Computed values

Crystal	System	Method	Result
the second transition state in the aqueous cleavage of the Si-N bond of Si(OH)3-NHSiH3 (a cluster model of silicon nitride) by water	1 further explicit water, in pure water, associative path; at this point: Si-N breaks	ωB97M-V/SMD//B3LYP-D4	Wiberg bond index of the Si–N bond to the leaving group 0.20; central Si atomic charge (IAO) 1.89 e; IAO charge on the leaving N -0.97 e
the fourth transition state in the aqueous cleavage of the Si-N bond of SiF3-NHSi(NH2)3 (a cluster model of silicon nitride) by HF with H3O⁺	3 further explicit waters, etchant at 1 mol/L, its parts already together, associative path; at this point: H transfer	ωB97M-V/SMD//B3LYP-D4	Wiberg bond index of the Si–N bond to the leaving group 0.39; central Si atomic charge (IAO) 1.98 e; IAO charge on the leaving N -0.96 e
the first intermediate in the aqueous cleavage of the Si-N bond of Si(NH2)2(OH)-NH2 (a cluster model of silicon nitride) by HF with H3PO4	3 further explicit waters, etchant at 1 mol/L, its parts already together, associative path; at this point: adduct	ωB97M-V/SMD//B3LYP-D4	Wiberg bond index of the Si–N bond to the leaving group 0.82; central Si atomic charge (IAO) 1.80 e; IAO charge on the leaving N -1.05 e; Si-F Wiberg bond order (new bond) 0.44
first transition state for NH3-assisted hydrolysis of the Si–N bond in Si(CH3)(NH2)2-NHSiH3 (SiCN cluster model) in aqueous solution	3 further explicit waters, etchant at 1 mol/L, associative path; at this point: Si-O forms and H transfer	ωB97M-V/SMD//B3LYP-D4	Wiberg bond index of the Si–N bond to the leaving group 0.75; central Si atomic charge (IAO) 1.64 e; IAO charge on the leaving N -1.17 e; Wiberg index for the partially formed Si-O bond 0.32
first intermediate along the water-hydrolysis pathway of the Si-N bond of SiF3-NHSi(CH3)3 (SiCN cluster) in aqueous solution	3 further explicit waters, in pure water, associative path; at this point: adduct	ωB97M-V/SMD//B3LYP-D4	Wiberg bond index of the Si–N bond to the leaving group 0.79; central Si atomic charge (IAO) 1.97 e; IAO charge on the leaving N -1.17 e; Si-O Wiberg bond order (new bond) 0.41
first intermediate in the aqueous cleavage of the Si-N bond of Si(NHSiH3)(NH2)2-NH2 (a cluster model of silicon nitride) by HO2⁻ (keeping its O-O bond)	3 further explicit waters, etchant at 1 mol/L, associative path; at this point: adduct	ωB97M-V/SMD//B3LYP-D4	Wiberg bond index of the Si–N bond to the leaving group 0.61; central Si atomic charge (IAO) 1.69 e; IAO charge on the leaving N -1.00 e; Si-O Wiberg bond order (new bond) 0.41
second intermediate in the aqueous cleavage of the Si-N bond of SiF2-NH in the ring SiF2NH(SiH2NH) (a cluster model of silicon nitride) by HF	3 further explicit waters, etchant at 1 mol/L, associative path; at this point: adduct	ωB97M-V/SMD//B3LYP-D4	Wiberg bond index of the Si–N bond to the leaving group 0.40; central Si atomic charge (IAO) 1.97 e; IAO charge on the leaving N -0.98 e
fifth intermediate in the aqueous cleavage of the Si-N bond of Si(NH2)2(OH)-NHSiH3 (a cluster model of silicon nitride) by HF	2 further explicit waters, etchant at 1 mol/L, associative path; at this point: adduct	ωB97M-V/SMD//B3LYP-D4	Wiberg bond index of the Si–N bond to the leaving group 0.48; central Si atomic charge (IAO) 1.81 e; IAO charge on the leaving N -0.98 e; Si-F Wiberg bond order (new bond) 0.47